Calculated properties

| Formula | Case | Method | Remark | Result |
|---|---|---|---|---|
| α-cristobalite SiO2(101) surface with 4.9 single silanol groups/nm² | reaction O-Pd(acac)* + N2H4 → O-Pd(NHNH2)* + Hacac (co-reactant's ligand exchange; following O-H* + Pd(acac)2 → O-Pd(acac)* + Hacac; the grafted Pd is bonded to one O and one OH of the surface), periodic cell with a 1.63 nm² cross section | r²SCAN+rVV10 | this method missed its lab check on barriers; a barrierless path may exist; the path ends above the lowest product, and the step's own rise may be far lower | overall barrier E_b (biggest climb from any state to a downstream state, up to and including desorption) 2.77 eV |
| hydroxylated α-Al2O3 substrate, (0001) face, bridging OH site density 15.3 nm⁻² | reaction O-H* + MgCp2 → O-Mg(C5H5)* + CpH (first ligand exchange), 1.37 nm² slab cell | r²SCAN+rVV10 | this method missed its lab check on barriers; a higher saddle may lie on the way; the path ends above the lowest product, and the step's own rise may be far lower | max(E_j − E_i) over all states i and later states j of the reaction path, including the desorbed state 0.98 eV |
| inward migration of H at the Si-terminated h-MoSi2(10-11) surface | from the most stable adsorbed state of H to its most stable absorbed state at depth ≤ 2.15 Å, at 1.4 atoms/nm² | BEEF-vdW on rescaled rev-vdW-DF2 geometries | not checked against measurements | overall ΔE‡ (no ZPE correction) 1.14 eV |
| m-HfO2(-111) surface with mixed hydroxylation, 2.3 bridging and 2.3 terminal OH per nm² | reaction O-H* + O-Hf(NEtMe)3* → (O)2Hf(NEtMe)2* + HNEtMe (later ligand exchange; following O-H* + Hf(NEtMe)4 → O-Hf(NEtMe)3* + HNEtMe; the grafted Hf is bonded to two O of the surface), 1.31 nm² slab cell | HSE06-D3(BJ)//r²SCAN+rVV10 | r2SCAN+rVV10 missed its lab check on barriers; a higher saddle may lie on the way; the path ends above the lowest product, and the step's own rise may be far lower | max(E_j − E_i) over all states i and later states j of the reaction path, including the desorbed state 1.60 eV |
| C diffusing outward at the Si/Ti-terminated (131) surface of TiSi2 in the C54 structure | axes a < b < c, 1.4 C atoms/nm², from its most stable site 2.15 to 4.3 Å deep to that up to 2.15 Å deep | r²SCAN+rVV10 on rescaled rev-vdW-DF2 geometries | not checked against measurements | overall ΔE‡ (no ZPE correction) 0.62 eV |
| O out-diffusion at the Rh(111) surface | subsurface (up to 2.15 Å deep) → surface, most stable site of each, for the weakest-bound O at 14.2 atoms/nm² (8/cell), others still adsorbed | RPBE on rescaled rev-vdW-DF2 geometries | not checked against measurements; the saddle leads to a state with a displaced host atom | overall ΔE‡ (no ZPE correction) 1.13 eV |
| nitrogen ingress at the (100) face of molybdenum | from the most stable adsorbed state of N to its most stable absorbed state at depth ≤ 2.15 Å, at 1.3 atoms/nm² | rev-vdW-DF2 | this method missed its lab check; run without spin, though it may be magnetic | overall ΔE‡ (no ZPE correction) 3.93 eV; shift in activation energy due to zero-point vibrations 0 eV; pre-exponential factor k_0 of the rate coefficient at 300 °C 5.2e+12 s⁻¹ |